hexagonal GaAl2Mn (No. 194) was studied in PBEsol, where its net moment equals 0.28 μB per atom.
Within PBEsol+SOC, Mn4Al2InGa (P4/mmm) (1 + 1 superlattice) is found to have a net moment of 1.19 μB per atom.
Within PBEsol, tetragonal AlCu2Ti (No. 123) is found to have a net moment of 0.15 μB per atom.
orthorhombic Pd2FeMg (No. 47) was studied in LDA (remark: not the ground state), where its net moment equals 0.83 μB per atom.